{"compound": "F/Si(111) with one F atop every surface Si atom", "system": "recoil ejection of F from the surface, 6.78 eV F recoil perpendicular to and away from the surface, outermost site, 1 F–Si surface bond, cell area 1.15 nm², 0 K, one run", "method": "r2SCAN molecular dynamics", "highest force resisting the escape of F from the surface [eV/Å]": 4.33, "outward z-displacement of F at max. force [Å]": 0.53, "exit angle relative to the surface normal as the fluorine breaks free [deg]": 0, "E∥ of F as it clears the surface [eV]": 0.00, "total kinetic energy of the slab atoms at the moment the F comes clear [eV]": 0.26, "largest slab-atom displacement at the moment the ejected F comes clear [Å]": 0.55}
{"compound": "α-quartz SiO2(0001) with 9.7 geminal silanols per nm², then modified (added HF: 0.7 per nm²)", "system": "recoil ejection of F from the surface, single trajectory, F bonded to 1 surface Si atom and 2.44 Å lower than the highest atom, given 10.22 eV of kinetic energy along the outward normal, 1.44 nm² supercell, T = 0 K", "method": "r2SCAN molecular dynamics", "highest force resisting the escape of F from the surface [eV/Å]": 4.42, "outward z-displacement of F at max. force [Å]": 0.89, "exit angle relative to the surface normal as the fluorine breaks free [deg]": 29, "E∥ of F as it clears the surface [eV]": 0.39, "total kinetic energy of the slab atoms at the moment the F comes clear [eV]": 0.88, "largest slab-atom displacement at the moment the ejected F comes clear [Å]": 1.42}